Relaxed structures from a DFT study of Rh on Hf's site in HfZrO4 (Pc)

They can include metastable forms and reference structures, such as a clean host or a free molecule. Learned potentials proposed many of the starting structures, and made any amorphous part.

A periodic cell (Hf23O96RhZr24, charge +1, net moment 2 μB), relaxed in HSE06:
144
Lattice="-5.2731 -10.1022 5.0861 -5.25 5.0511 -10.1482 5.2808 -5.0511 -10.1641" pbc="T T T"
Zr -0.136 -1.171 -17.764
O -1.398 -4.787 -16.481
O -1.509 0.078 -16.45
O -3.202 -2.496 -15.818
O -0.628 -2.125 -15.825
Hf -2.431 -6.201 -15.22
Hf 0.232 -3.913 -15.209
Rh -2.174 -1.243 -15.039
O -3.693 -0.209 -14.09
O -3.827 -5.236 -13.957
O -1.187 -4.862 -13.952
O -1.127 0.097 -13.974
O -4.535 -7.924 -13.418
O -1.914 -7.23 -13.438
O -4.545 -2.898 -13.399
O 0.739 -2.887 -13.418
O -1.929 -2.169 -13.333
Zr -2.769 -8.917 -12.681
Zr -5.424 -6.268 -12.673
Zr -0.14 -6.244 -12.682
Zr 2.513 -3.878 -12.696
Zr -2.765 1.163 -12.716
Zr -2.799 -3.91 -12.649
Zr -0.068 -1.213 -12.633
O -4.024 -0.185 -11.458
O -4.057 -10.259 -11.41
O -1.409 -9.917 -11.396
O -4.041 -5.243 -11.406
O 1.247 -5.24 -11.443
O -1.402 -4.881 -11.41
O 3.876 -4.862 -11.407
O -1.385 0.187 -11.429
O -3.34 -7.9 -10.875
O -5.987 -7.283 -10.893
O -0.702 -7.246 -10.875
O -3.35 -2.868 -10.864
O 1.92 -2.847 -10.924
O -5.978 -2.199 -10.886
O -0.714 -2.206 -10.889
O -3.342 2.193 -10.89
Hf 2.829 -6.223 -10.154
Hf 0.199 -3.889 -10.16
Hf -2.439 -1.179 -10.16
Hf -5.062 1.18 -10.167
Hf -2.432 -11.286 -10.134
Hf -5.049 -8.907 -10.131
Hf 0.19 -8.92 -10.139
Hf -2.445 -6.226 -10.134
Hf -5.089 -3.879 -10.139
O -3.785 -10.28 -8.866
O -1.158 -9.929 -8.86
O -3.828 -5.23 -8.875
O 1.449 -5.228 -8.935
O -6.458 -4.875 -8.866
O -1.195 -4.857 -8.888
O 4.084 -4.862 -8.86
O -3.829 -0.169 -8.91
O -6.463 0.19 -8.885
O -1.191 0.182 -8.893
O -7.168 -7.265 -8.362
O -1.927 -7.244 -8.361
O 0.725 -2.824 -8.422
O -1.933 -2.172 -8.354
O -1.893 -12.285 -8.341
O -4.56 -7.933 -8.343
O 0.753 -7.914 -8.322
O 3.367 -7.234 -8.345
O -4.57 -2.861 -8.345
O -7.184 -2.169 -8.343
O -4.566 2.188 -8.335
Zr 2.523 -8.939 -7.705
Zr -0.135 -11.278 -7.577
Zr -2.764 -8.916 -7.595
Zr -5.419 -6.231 -7.593
Zr -0.162 -6.216 -7.621
Zr -8.055 -3.853 -7.598
Zr -2.792 -3.859 -7.601
Zr 2.43 -3.882 -7.583
Zr -5.409 -1.187 -7.612
Zr -0.15 -1.183 -7.621
Zr -2.783 1.188 -7.616
O 1.015 -5.027 -6.505
O -4.038 -10.278 -6.31
O 1.238 -10.089 -6.326
O -1.426 -9.928 -6.309
O -9.307 -5.214 -6.317
O -4.088 -5.219 -6.324
O -6.696 -4.851 -6.319
O -1.507 -4.897 -6.329
O -4.037 -0.185 -6.35
O -1.418 0.192 -6.336
O -0.706 -12.274 -5.783
O -3.349 -7.897 -5.812
O -0.674 -7.251 -5.804
O -5.988 -7.235 -5.795
O -8.645 -2.788 -5.821
O -3.374 -2.843 -5.802
O 1.896 -2.811 -5.817
O -5.991 -2.157 -5.796
O -0.738 -2.205 -5.838
O -3.363 2.205 -5.804
Hf 0.18 -13.971 -5.065
Hf -5.09 -8.909 -5.062
Hf -7.722 -6.229 -5.062
Hf -2.472 -6.227 -5.059
Hf -5.096 -3.858 -5.061
Hf 0.166 -3.871 -5.093
Hf -2.443 -1.185 -5.083
Hf -2.471 -11.301 -5.045
Hf 0.097 -8.927 -5.004
O -3.83 -10.257 -3.796
O -1.208 -9.93 -3.793
O -9.096 -5.227 -3.79
O -3.815 -5.211 -3.8
O -6.462 -4.869 -3.789
O -1.158 -4.901 -3.806
O -3.827 -0.182 -3.821
O -1.19 0.164 -3.8
O -1.933 -12.287 -3.262
O -4.557 -7.896 -3.272
O -1.912 -7.257 -3.28
O -7.197 -7.231 -3.261
O -4.556 -2.865 -3.253
O 0.718 -2.905 -3.257
O -1.91 -2.195 -3.281
Zr -2.805 -8.915 -2.511
Zr -0.141 -6.254 -2.544
Zr -5.426 -6.229 -2.517
Zr -2.777 -3.863 -2.519
Zr -0.139 -1.201 -2.527
O -1.421 -9.931 -1.251
O -1.406 -4.874 -1.264
O -4.067 -10.27 -1.25
O -4.052 -5.227 -1.25
O -3.365 -7.906 -0.719
O -5.994 -7.247 -0.723
O -3.342 -2.863 -0.7
O -0.717 -2.192 -0.729
Hf -2.47 -11.277 0.011
Hf -5.105 -8.923 0.019
Hf -2.457 -6.238 -0.011
O -3.837 -10.286 1.284
O -3.823 -5.243 1.275
O -4.571 -7.909 1.815

A periodic cell (Hf23O96RhZr24, net moment 1 μB), relaxed in HSE06:
144
Lattice="-5.2731 -10.1022 5.0861 -5.25 5.0511 -10.1482 5.2808 -5.0511 -10.1641" pbc="T T T"
Zr -0.155 -1.184 -17.751
O -1.386 -4.864 -16.483
O -1.484 0.089 -16.45
O -3.261 -2.711 -15.892
O -0.687 -2.201 -15.92
Hf -2.432 -6.222 -15.218
Hf 0.211 -3.901 -15.22
Rh -2.227 -1.251 -15.057
O -3.747 -0.218 -14.057
O -1.175 -4.876 -13.951
O -1.166 0.117 -13.973
O -3.806 -5.233 -13.946
O -4.535 -7.914 -13.423
O -1.908 -7.238 -13.426
O -4.544 -2.891 -13.379
O 0.732 -2.872 -13.433
O -1.911 -2.189 -13.39
Zr -2.775 -8.919 -12.68
Zr -5.419 -6.242 -12.69
Zr -0.135 -6.245 -12.679
Zr -2.787 -3.904 -12.659
Zr 2.507 -3.864 -12.697
Zr -0.087 -1.195 -12.658
Zr -2.776 1.155 -12.723
O -4.06 -10.267 -11.409
O -1.41 -9.919 -11.405
O -4.038 -5.238 -11.405
O 1.239 -5.225 -11.439
O -1.402 -4.88 -11.409
O 3.872 -4.86 -11.414
O -4.027 -0.183 -11.444
O -1.389 0.187 -11.43
O -3.346 -7.906 -10.872
O -5.987 -7.275 -10.898
O -0.704 -7.246 -10.872
O -3.34 -2.864 -10.865
O 1.924 -2.837 -10.917
O -5.974 -2.189 -10.876
O -0.716 -2.204 -10.904
O -3.341 2.191 -10.886
Hf 2.828 -6.218 -10.161
Hf 0.201 -3.877 -10.157
Hf -2.437 -1.175 -10.157
Hf -5.07 1.181 -10.154
Hf -2.436 -11.283 -10.141
Hf -5.074 -8.919 -10.14
Hf 0.202 -8.916 -10.129
Hf -2.447 -6.23 -10.138
Hf -5.083 -3.869 -10.141
O -3.801 -10.281 -8.873
O -1.168 -9.926 -8.876
O -3.826 -5.232 -8.875
O 1.454 -5.219 -8.93
O -6.452 -4.877 -8.872
O -1.19 -4.859 -8.886
O 4.083 -4.857 -8.862
O -3.817 -0.17 -8.901
O -6.446 0.188 -8.87
O -1.182 0.178 -8.893
O -7.176 -7.259 -8.358
O -1.936 -7.238 -8.355
O 3.361 -7.231 -8.381
O 0.726 -2.827 -8.408
O -1.923 -2.174 -8.356
O -1.9 -12.282 -8.349
O -4.572 -7.939 -8.344
O 0.729 -7.905 -8.327
O -4.562 -2.864 -8.346
O -7.182 -2.179 -8.341
O -4.559 2.188 -8.337
Zr -0.13 -11.266 -7.586
Zr -2.768 -8.916 -7.6
Zr 2.513 -8.873 -7.589
Zr -5.42 -6.238 -7.597
Zr -0.158 -6.214 -7.608
Zr -8.05 -3.859 -7.597
Zr -2.791 -3.857 -7.606
Zr 2.447 -3.881 -7.581
Zr -5.415 -1.182 -7.606
Zr -0.142 -1.18 -7.616
Zr -2.782 1.189 -7.612
O 1.047 -5.05 -6.482
O -4.038 -10.277 -6.321
O 1.233 -10.188 -6.316
O -1.412 -9.916 -6.331
O -9.311 -5.223 -6.321
O -4.08 -5.223 -6.326
O -6.694 -4.867 -6.325
O -1.494 -4.88 -6.327
O -4.036 -0.183 -6.344
O -1.412 0.193 -6.338
O -0.706 -12.283 -5.794
O -3.358 -7.896 -5.814
O -5.987 -7.238 -5.792
O -0.718 -7.232 -5.8
O -8.63 -2.824 -5.806
O -3.366 -2.844 -5.802
O 1.9 -2.814 -5.813
O -5.99 -2.19 -5.797
O -0.73 -2.197 -5.83
O -3.359 2.203 -5.805
Hf 0.18 -13.973 -5.065
Hf -2.445 -11.278 -5.055
Hf -5.086 -8.912 -5.064
Hf -7.726 -6.234 -5.061
Hf -2.473 -6.224 -5.064
Hf -5.094 -3.867 -5.063
Hf 0.168 -3.877 -5.09
Hf -2.444 -1.178 -5.08
Hf 0.193 -8.867 -5.042
O -3.817 -10.253 -3.801
O -1.181 -9.909 -3.811
O -9.094 -5.226 -3.792
O -3.823 -5.216 -3.793
O -6.461 -4.872 -3.793
O -1.179 -4.881 -3.804
O -3.82 -0.177 -3.813
O -1.185 0.171 -3.804
O -1.93 -12.277 -3.265
O -4.555 -7.899 -3.27
O -7.192 -7.232 -3.26
O -1.919 -7.236 -3.272
O -4.555 -2.864 -3.262
O 0.714 -2.897 -3.262
O -1.915 -2.188 -3.279
Zr -2.787 -8.907 -2.52
Zr -5.422 -6.226 -2.517
Zr -0.144 -6.24 -2.546
Zr -2.78 -3.861 -2.522
Zr -0.143 -1.196 -2.531
O -4.057 -10.266 -1.253
O -1.416 -9.924 -1.257
O -1.41 -4.864 -1.256
O -4.05 -5.224 -1.24
O -3.356 -7.896 -0.717
O -5.992 -7.244 -0.721
O -3.354 -2.843 -0.724
O -0.718 -2.191 -0.735
Hf -2.461 -11.276 0.007
Hf -5.093 -8.916 0.017
Hf -2.456 -6.216 0.017
O -3.833 -10.283 1.28
O -3.814 -5.209 1.301
O -4.565 -7.905 1.813

A periodic cell (Hf23O96RhZr24, charge -1), relaxed in HSE06:
144
Lattice="-5.2731 -10.1022 5.0861 -5.25 5.0511 -10.1482 5.2808 -5.0511 -10.1641" pbc="T T T"
Zr -0.171 -1.169 -17.744
O -1.381 -4.871 -16.489
O -1.397 0.192 -16.514
O -3.288 -2.807 -15.911
O -0.661 -2.187 -15.913
Hf -2.437 -6.222 -15.226
Hf 0.203 -3.892 -15.231
Rh -2.196 -1.254 -14.989
O -1.181 -4.873 -13.958
O -3.765 -0.211 -14.031
O -1.164 0.148 -13.958
O -3.813 -5.245 -13.948
O -4.545 -7.924 -13.419
O -1.912 -7.236 -13.427
O -4.561 -2.902 -13.372
O 0.719 -2.881 -13.43
O -1.943 -2.189 -13.264
Zr -2.774 -8.922 -12.686
Zr -5.421 -6.239 -12.69
Zr -0.139 -6.241 -12.684
Zr -2.792 -3.906 -12.657
Zr 2.5 -3.865 -12.705
Zr -0.115 -1.203 -12.668
Zr -2.78 1.147 -12.724
O -4.026 -10.288 -11.417
O -1.398 -9.917 -11.414
O -4.043 -5.243 -11.4
O 1.238 -5.229 -11.441
O -1.401 -4.882 -11.407
O 3.869 -4.866 -11.437
O -4.029 -0.186 -11.432
O -1.393 0.192 -11.42
O -3.346 -7.913 -10.88
O -5.97 -7.24 -10.87
O -0.707 -7.248 -10.876
O 1.93 -2.846 -10.916
O -5.97 -2.185 -10.87
O -0.698 -2.189 -10.862
O -3.341 2.187 -10.876
O -3.339 -2.879 -10.832
Hf -2.44 -11.281 -10.152
Hf -5.091 -8.94 -10.168
Hf 2.827 -6.218 -10.171
Hf 0.204 -3.876 -10.151
Hf -2.436 -1.181 -10.157
Hf 0.203 -8.92 -10.136
Hf -2.451 -6.237 -10.139
Hf -5.087 -3.869 -10.14
Hf -5.072 1.181 -10.145
O -3.813 -10.289 -8.886
O -1.18 -9.927 -8.888
O -3.829 -5.238 -8.874
O 1.455 -5.225 -8.932
O -6.456 -4.875 -8.87
O -1.192 -4.861 -8.884
O 4.077 -4.875 -8.91
O -3.814 -0.174 -8.897
O -6.438 0.176 -8.878
O -1.183 0.178 -8.889
O -1.91 -12.283 -8.353
O -1.945 -7.24 -8.354
O 3.355 -7.231 -8.381
O 0.722 -2.828 -8.405
O -4.578 -7.943 -8.346
O 0.711 -7.905 -8.343
O -7.189 -7.248 -8.343
O -4.571 -2.872 -8.334
O -7.189 -2.182 -8.338
O -1.932 -2.171 -8.339
O -4.559 2.186 -8.328
Zr -0.138 -11.268 -7.599
Zr -2.783 -8.924 -7.612
Zr -5.422 -6.249 -7.602
Zr -0.16 -6.214 -7.602
Zr -8.05 -3.863 -7.598
Zr -2.796 -3.862 -7.607
Zr 2.468 -3.897 -7.578
Zr -5.418 -1.178 -7.609
Zr -0.141 -1.187 -7.618
Zr -2.784 1.188 -7.613
Zr 2.484 -8.846 -7.548
O 1.041 -5.042 -6.491
O -4.041 -10.284 -6.329
O 1.226 -10.249 -6.321
O -1.413 -9.919 -6.342
O -9.314 -5.231 -6.327
O -4.083 -5.228 -6.328
O -6.696 -4.871 -6.326
O -1.5 -4.882 -6.328
O -4.035 -0.187 -6.346
O -1.409 0.192 -6.341
O -0.71 -12.292 -5.8
O -3.361 -7.902 -5.816
O -5.984 -7.239 -5.786
O -0.723 -7.23 -5.795
O -8.621 -2.844 -5.796
O -3.365 -2.85 -5.797
O 1.91 -2.818 -5.804
O -5.991 -2.193 -5.796
O -0.725 -2.197 -5.823
O -3.34 2.185 -5.794
Hf 0.179 -13.977 -5.072
Hf -2.443 -11.278 -5.059
Hf -5.088 -8.923 -5.07
Hf 0.222 -8.868 -5.058
Hf -7.728 -6.238 -5.063
Hf -2.474 -6.231 -5.067
Hf -5.096 -3.869 -5.067
Hf 0.177 -3.882 -5.086
Hf -2.445 -1.177 -5.086
O -3.819 -10.256 -3.807
O -1.188 -9.915 -3.813
O -9.095 -5.226 -3.798
O -3.827 -5.219 -3.797
O -6.461 -4.874 -3.798
O -1.186 -4.878 -3.808
O -3.823 -0.183 -3.816
O -1.188 0.171 -3.816
O -1.929 -12.282 -3.263
O -4.557 -7.904 -3.272
O -7.192 -7.23 -3.256
O -1.926 -7.229 -3.268
O -4.561 -2.868 -3.262
O 0.711 -2.89 -3.259
O -1.921 -2.186 -3.281
Zr -0.136 -6.236 -2.553
Zr -2.782 -8.908 -2.527
Zr -5.419 -6.228 -2.522
Zr -2.781 -3.864 -2.528
Zr -0.148 -1.194 -2.539
O -4.054 -10.268 -1.259
O -1.418 -9.915 -1.259
O -1.409 -4.862 -1.261
O -4.044 -5.229 -1.246
O -3.353 -7.897 -0.715
O -5.985 -7.241 -0.722
O -3.356 -2.849 -0.731
O -0.72 -2.195 -0.74
Hf -2.457 -11.278 0.008
Hf -5.09 -8.918 0.01
Hf -2.454 -6.209 0.019
O -3.836 -10.281 1.275
O -3.824 -5.207 1.298
O -4.57 -7.912 1.815

A periodic cell (Hf23O96RhZr24, charge -1), relaxed in HSE06:
144
Lattice="-5.2731 -10.1022 5.0861 -5.25 5.0511 -10.1482 5.2808 -5.0511 -10.1641" pbc="T T T"
Zr -0.151 -1.149 -17.728
O -1.576 -0.01 -16.64
O -1.405 -4.886 -16.486
O -0.707 -2.236 -15.956
Hf -2.445 -6.237 -15.208
Hf 0.198 -3.875 -15.222
Hf -2.438 -1.17 -15.233
O -1.171 -4.871 -13.953
O -3.799 -0.171 -13.955
O -1.129 0.211 -14.033
O -3.792 -5.214 -13.947
O -4.53 -7.914 -13.448
O -1.917 -7.235 -13.395
O -4.532 -2.858 -13.416
O 0.726 -2.852 -13.43
O -1.902 -2.159 -13.405
Zr -2.81 -8.934 -12.652
Zr -0.142 -6.237 -12.677
Zr -2.765 -3.856 -12.679
Zr 2.492 -3.854 -12.693
Zr -0.142 -1.146 -12.724
Zr -2.75 1.188 -12.704
Zr -5.4 -6.303 -12.608
O -4.036 -10.295 -11.427
O -1.39 -9.915 -11.407
O -4.016 -5.225 -11.399
O 1.231 -5.224 -11.42
O -1.394 -4.856 -11.408
O 3.868 -4.873 -11.448
O -4.026 -0.175 -11.407
O -1.39 0.193 -11.437
O -0.701 -7.23 -10.862
O -3.343 -2.85 -10.867
O 1.933 -2.864 -10.871
O -5.971 -2.203 -10.87
O -0.707 -2.182 -10.882
O -3.329 2.19 -10.866
O -3.3 -7.912 -10.824
O -5.922 -7.292 -10.822
Hf -2.452 -11.267 -10.167
Hf 2.831 -6.224 -10.161
Hf 0.187 -3.86 -10.153
Hf -2.436 -1.168 -10.156
Hf 0.191 -8.922 -10.146
Hf -2.438 -6.207 -10.135
Hf -5.074 -3.878 -10.136
Hf -5.071 1.193 -10.131
Rh -4.833 -8.848 -9.9
O -3.8 -10.252 -8.871
O -1.179 -9.919 -8.876
O -3.825 -5.23 -8.864
O 1.441 -5.241 -8.888
O -6.453 -4.858 -8.862
O -1.19 -4.864 -8.875
O 4.086 -4.874 -8.936
O -3.816 -0.179 -8.878
O -6.441 0.16 -8.874
O -1.184 0.183 -8.9
O 3.352 -7.276 -8.412
O 0.695 -2.862 -8.357
O -1.933 -12.265 -8.345
O 0.704 -7.922 -8.345
O -7.2 -7.196 -8.285
O -1.934 -7.221 -8.331
O -4.56 -2.872 -8.333
O -7.187 -2.186 -8.333
O -1.932 -2.174 -8.346
O -4.554 2.188 -8.337
O -4.583 -7.919 -8.17
Zr -0.146 -11.289 -7.609
Zr -2.753 -8.907 -7.575
Zr 2.49 -8.909 -7.606
Zr -5.429 -6.198 -7.568
Zr -0.155 -6.237 -7.6
Zr -8.051 -3.874 -7.609
Zr -2.784 -3.856 -7.593
Zr 2.475 -3.888 -7.608
Zr -5.417 -1.187 -7.593
Zr -0.146 -1.178 -7.619
Zr -2.793 1.193 -7.607
O -4.028 -10.294 -6.332
O 1.214 -10.292 -6.328
O -1.403 -9.923 -6.316
O -9.306 -5.237 -6.336
O -4.052 -5.223 -6.309
O 1.138 -5.218 -6.326
O -6.685 -4.856 -6.312
O -1.443 -4.872 -6.322
O -4.044 -0.181 -6.33
O -1.407 0.185 -6.348
O -0.721 -12.307 -5.815
O -3.334 -7.915 -5.763
O 1.904 -7.905 -5.816
O -0.727 -7.261 -5.795
O -8.613 -2.854 -5.805
O 1.915 -2.872 -5.797
O -3.356 -2.846 -5.794
O -5.98 -2.193 -5.775
O -0.722 -2.192 -5.815
O -3.339 2.186 -5.789
O -5.973 -7.222 -5.742
Hf 0.187 -13.984 -5.088
Hf -2.44 -11.289 -5.051
Hf -5.072 -8.922 -5.07
Hf 0.184 -8.939 -5.053
Hf 0.165 -3.865 -5.066
Hf -2.452 -1.166 -5.076
Hf -7.72 -6.229 -5.047
Hf -2.448 -6.231 -5.049
Hf -5.091 -3.869 -5.043
O -3.822 -10.278 -3.805
O -1.181 -9.945 -3.777
O -9.095 -5.221 -3.805
O -3.819 -5.224 -3.786
O -6.459 -4.874 -3.783
O -1.186 -4.882 -3.795
O -3.819 -0.177 -3.796
O -1.193 0.182 -3.822
O -1.925 -12.296 -3.252
O -4.553 -7.927 -3.25
O -1.919 -7.24 -3.251
O -4.557 -2.866 -3.253
O 0.713 -2.867 -3.272
O -1.92 -2.19 -3.288
O -7.197 -7.224 -3.237
Zr -2.774 -8.936 -2.517
Zr -5.415 -6.24 -2.517
Zr -0.144 -6.233 -2.519
Zr -2.782 -3.861 -2.515
Zr -0.151 -1.181 -2.548
O -4.046 -10.29 -1.266
O -1.415 -4.873 -1.25
O -1.41 -9.951 -1.233
O -4.044 -5.236 -1.244
O -0.723 -2.201 -0.756
O -3.347 -7.913 -0.715
O -5.986 -7.242 -0.71
O -3.362 -2.852 -0.731
Hf -2.412 -11.339 0.024
Hf -5.082 -8.935 -0.001
Hf -2.455 -6.229 0.015
O -3.832 -10.285 1.26
O -3.827 -5.224 1.282
O -4.572 -7.922 1.808

A periodic cell (Hf23O96RhZr24, charge -2, net moment 1 μB), relaxed in HSE06:
144
Lattice="-5.2731 -10.1022 5.0861 -5.25 5.0511 -10.1482 5.2808 -5.0511 -10.1641" pbc="T T T"
Zr -0.124 -1.096 -17.846
O -1.396 -4.879 -16.501
O -1.364 0.211 -16.485
O -0.702 -2.187 -15.969
Hf 0.184 -3.858 -15.253
Hf -2.445 -6.24 -15.226
Hf -2.411 -1.171 -15.239
O -3.824 -5.244 -13.966
O -1.189 -4.864 -13.972
O -3.805 -0.177 -13.963
O -1.178 0.186 -13.961
O -1.908 -7.24 -13.439
O -4.547 -2.879 -13.41
O 0.693 -2.874 -13.434
O -1.92 -2.177 -13.422
O -4.528 -7.933 -13.038
Zr -2.832 -8.938 -12.703
Zr -5.42 -6.267 -12.666
Zr -0.153 -6.238 -12.699
Zr -2.778 -3.876 -12.693
Zr 2.464 -3.859 -12.716
Zr -0.141 -1.173 -12.693
Zr -2.773 1.19 -12.67
O 3.768 -4.927 -11.485
O -4.029 -10.31 -11.375
O -1.387 -9.92 -11.425
O -4.022 -5.246 -11.404
O 1.201 -5.222 -11.437
O -1.41 -4.869 -11.424
O -4.034 -0.196 -11.413
O -1.395 0.174 -11.421
O -0.694 -7.228 -10.869
O -3.339 -2.866 -10.873
O 1.918 -2.857 -10.888
O -5.965 -2.2 -10.88
O -0.713 -2.194 -10.884
O -5.961 -7.198 -10.776
O -3.302 2.128 -10.816
O -3.266 -7.974 -10.706
Hf -2.451 -11.265 -10.162
Hf -5.061 -8.913 -10.154
Hf 0.192 -8.924 -10.167
Hf -5.076 -3.887 -10.152
Hf 0.179 -3.88 -10.166
Hf -2.443 -1.178 -10.154
Hf -2.443 -6.235 -10.137
Hf 2.829 -6.21 -10.134
Hf -5.068 1.184 -10.129
O -3.833 -10.295 -8.865
O -1.205 -9.902 -8.897
O 1.385 -5.258 -8.908
O -3.828 -5.238 -8.876
O -6.448 -4.877 -8.872
O -1.205 -4.862 -8.889
O 3.953 -4.916 -8.863
O -3.821 -0.2 -8.881
O -6.446 0.153 -8.882
O -1.187 0.165 -8.898
O -1.938 -12.272 -8.352
O 3.36 -7.285 -8.38
O 0.715 -2.88 -8.363
O -7.168 -2.201 -8.364
O -4.579 -7.94 -8.291
O 0.699 -7.93 -8.342
O -7.208 -7.213 -8.3
O -1.924 -7.199 -8.293
O -4.548 -2.881 -8.344
O -1.919 -2.186 -8.348
O -4.562 2.162 -8.325
Zr 2.523 -3.898 -7.67
Zr -0.178 -11.251 -7.611
Zr -2.796 -8.906 -7.617
Zr 2.488 -8.919 -7.615
Zr -5.415 -6.239 -7.589
Zr -0.143 -6.23 -7.613
Zr -8.006 -3.893 -7.607
Zr -2.777 -3.873 -7.612
Zr -5.41 -1.195 -7.605
Zr -0.137 -1.192 -7.624
Zr -2.795 1.188 -7.613
O 1.22 -10.267 -6.35
O -9.163 -5.431 -6.375
O 1.255 -5.234 -6.356
O -1.403 0.182 -6.352
O -4.041 -10.278 -6.328
O -1.415 -9.857 -6.348
O -4.016 -5.239 -6.331
O -1.387 -4.855 -6.34
O -6.622 -4.849 -6.324
O -4.044 -0.185 -6.339
Rh 0.196 -13.898 -5.999
O -0.744 -12.154 -5.819
O -3.338 -7.904 -5.779
O 1.923 -7.905 -5.801
O -5.97 -7.242 -5.785
O -0.69 -7.217 -5.771
O -3.341 -2.854 -5.809
O 1.932 -2.86 -5.796
O -8.56 -2.845 -5.847
O -5.967 -2.19 -5.793
O -0.703 -2.19 -5.807
O -3.335 2.176 -5.78
Hf -2.442 -11.278 -5.067
Hf -5.081 -8.919 -5.061
Hf 0.175 -8.928 -5.076
Hf -2.435 -6.222 -5.069
Hf -5.075 -3.879 -5.067
Hf 0.209 -3.87 -5.083
Hf -2.446 -1.171 -5.081
Hf -7.725 -6.216 -5.035
O -3.843 -10.276 -3.8
O -1.219 -9.894 -3.818
O -3.809 -5.219 -3.804
O -6.436 -4.893 -3.812
O -1.179 -4.87 -3.812
O -3.837 -0.185 -3.818
O -1.201 0.186 -3.831
O -9.034 -5.337 -3.706
O -4.547 -7.919 -3.26
O -1.93 -7.219 -3.255
O -4.558 -2.871 -3.26
O 0.709 -2.867 -3.267
O -1.924 -2.193 -3.296
O -1.958 -12.246 -3.232
O -7.156 -7.269 -3.233
Zr -2.782 -8.923 -2.535
Zr -5.42 -6.233 -2.522
Zr -0.15 -6.234 -2.539
Zr -2.78 -3.858 -2.524
Zr -0.162 -1.18 -2.523
O -4.05 -10.283 -1.267
O -4.04 -5.238 -1.26
O -1.411 -4.874 -1.263
O -1.422 -9.908 -1.247
O -3.357 -7.908 -0.713
O -5.982 -7.233 -0.699
O -3.358 -2.862 -0.726
O -0.719 -2.206 -0.736
Hf -2.466 -11.284 0.013
Hf -5.095 -8.928 0.001
Hf -2.45 -6.23 0.002
O -3.845 -10.249 1.249
O -3.83 -5.224 1.262
O -4.582 -7.912 1.837
